crystal & space group & system & theory & remark & result \\
\hline
ordered W$_{0.5}$Mo$_{0.5}$Pt & Pm & - & r2SCAN+SOC & - & density of states within about 0.4 eV of the Fermi level 0.734 states/eV per atom \\
In$_4$NP$_2$As & Pmm2 & Ge$_{\mathrm{P}}$ defect, 1 of 8 replaced & r2SCAN & - & density of states within about 0.4 eV of the Fermi level 0.168 states/eV per atom \\
ordered Ba$_{0.5}$Sr$_{0.25}$Ca$_{0.25}$ & F-43m & Sc$_{\mathrm{Ca}}$ defect, 1 of 8 replaced & vdW-DF3-opt2 & - & density of states within about 0.4 eV of the Fermi level 1.523 states/eV per atom \\
Mn$_2$FeGeN & I4/mcm & Sn$_{\mathrm{Ge}}$ defect, 1 of 8 replaced & r2SCAN & doubtful: it relaxed to a cell whose proportions differ from the given one's by over 8% & density of states within about 0.4 eV of the Fermi level 0.589 states/eV per atom; spin polarisation near the Fermi level -59.60 %; net spin moment of the cell 73.87 μB; largest spin moment on one atom 3.309 μB \\
TiPd$_7$ & Fm-3m & Ti$_{\mathrm{Pd}}^{×}$ defect (next to 10 Pd and 2 Ti), simulation box of 32 atoms & r2SCAN & - & density of states within about 0.4 eV of the Fermi level 0.824 states/eV per atom \\
Y$_2$VIr$_3$ & R-3m & - & LDA & - & density of states within about 0.4 eV of the Fermi level 0.607 states/eV per atom \\
Y$_3$Sc$_3$RhSi$_2$ & P-62m & - & r2SCAN+rVV10 & - & density of states within about 0.4 eV of the Fermi level 1.025 states/eV per atom \\
PdAgS$_4$ & P2/c & V$_{\mathrm{Pd}}^{×}$ defect, simulation box of 24 atoms & PBEsol & doubtful: the cell's symmetry or starting geometry may have kept it from a lower structure & density of states within about 0.4 eV of the Fermi level 0.538 states/eV per atom \\
Pd$_5$Ge & C2/m & - & LDA & - & density of states within about 0.4 eV of the Fermi level 0.749 states/eV per atom \\
Mg$_3$HfIn$_4$ & C2/m & Zn$_{\mathrm{In}}$ defect, 1 of 16 replaced & r2SCAN & - & density of states within about 0.4 eV of the Fermi level 0.420 states/eV per atom \\
Ba$_5$Ge$_2$Bi & Fmmm & As$_{\mathrm{Ge}}$ defect, 1 of 8 replaced & HSE06 & - & density of states within about 0.4 eV of the Fermi level 0.312 states/eV per atom \\
Y$_6$Pd$_4$MgGa & I4/mmm & - & LDA & - & density of states within about 0.4 eV of the Fermi level 0.686 states/eV per atom \\
Ni$_2$CuAg$_5$Al$_2$ & Pm & - & PBEsol & - & density of states within about 0.4 eV of the Fermi level 0.643 states/eV per atom; spin polarisation near the Fermi level -21.34 %; largest spin moment on one atom 0.311 μB; energy of mixing from NiCu3Al and NiAg3Al in the R3m structure 22.00 meV/atom \\
Sr$_2$Pd$_3$InGe$_4$ & C222 & Sb$_{\mathrm{Ge}}$ defect (site 2 of 3), 1 of 12 replaced & PBEsol & - & density of states within about 0.4 eV of the Fermi level 0.418 states/eV per atom \\
Sc2Hf2N3 & P-1 & - & HSE06 & - & density of states within about 0.4 eV of the Fermi level 0.251 states/eV per atom \\
LaPtGe2 & P21/m & neutral Pt vacancy, 32-atom cell & SCAN+rVV10 & - & density of states within about 0.4 eV of the Fermi level 0.395 states/eV per atom \\
Ca$_2$In$_8$Ga & P4/mmm & C$_{\mathrm{i}}^{×}$ defect, simulation box of 33 atoms & r2SCAN+D3(BJ)-ATM & - & density of states within about 0.4 eV of the Fermi level 0.417 states/eV per atom \\
antiperovskite Sc$_3$InN & - & P$_{\mathrm{N}}$ defect, 1 of 8 replaced & vdW-DF3-opt2 & - & density of states within about 0.4 eV of the Fermi level 0.481 states/eV per atom \\
MnCo$_2$Ge & Fm-3m & Ru$_{\mathrm{Ge}}$ defect, 1 of 8 replaced & PBEsol & - & density of states within about 0.4 eV of the Fermi level 0.566 states/eV per atom; spin polarisation near the Fermi level 23.18 %; net spin moment of the cell 43.07 μB; largest spin moment on one atom 3.013 μB \\
HfNi$_2$Si$_2$ & I4/mmm & Ag$_{\mathrm{Ni}}$ defect, 1 of 10 replaced & LDA & - & density of states within about 0.4 eV of the Fermi level 0.510 states/eV per atom \\
Ba2Zn2GeSi & P-6m2 & - & r2SCAN & - & density of states within about 0.4 eV of the Fermi level 0.295 states/eV per atom \\
Mg3Y3CuSi2 & P-62m & Hf substituting for Y, 1 in 9 & r2SCAN & - & density of states within about 0.4 eV of the Fermi level 0.382 states/eV per atom \\
La$_3$AlO & Pm-3m & - & WC & - & density of states within about 0.4 eV of the Fermi level 0.685 states/eV per atom \\
La$_5$GaSe$_4$ & I4/m & - & BEEF-vdW & - & density of states within about 0.4 eV of the Fermi level 0.595 states/eV per atom \\
Sr8Pd5Au & I-4 & - & r2SCAN+SOC & - & density of states within about 0.4 eV of the Fermi level 0.436 states/eV per atom \\
Nb$_2$InC MAX phase & - & - & r2SCAN+rVV10 & - & density of states within about 0.4 eV of the Fermi level 0.410 states/eV per atom \\
1T-ZrTe$_2$ & P-3m1 & - & r2SCAN+rVV10 & - & density of states within about 0.4 eV of the Fermi level 0.260 states/eV per atom \\
Nb$_5$Te$_4$ & I4/m & - & optB88-vdW & - & density of states within about 0.4 eV of the Fermi level 0.658 states/eV per atom \\
Sc$_4$RuIr$_3$ & I4/mmm & - & SG4 & - & density of states within about 0.4 eV of the Fermi level 0.315 states/eV per atom \\
Ag$_9$Cu$_3$Sn$_4$ & Pm & H$_{\mathrm{i}}^{×}$ defect, simulation box of 32 atoms & PBEsol & doubtful: the k-mesh, or the interpolation on it, may be too coarse & density of states within about 0.4 eV of the Fermi level 0.276 states/eV per atom \\
LaPd$_4$Zn$_8$ & C2/m & Cd$_{\mathrm{Zn}}$ defect (14-fold site), 1 of 16 replaced & r2SCAN & - & density of states within about 0.4 eV of the Fermi level 0.441 states/eV per atom \\
Ta11Nb & C2/m & neutral Ta vacancy (site 3 of 5), 36-atom cell & LDA & - & density of states within about 0.4 eV of the Fermi level 1.294 states/eV per atom \\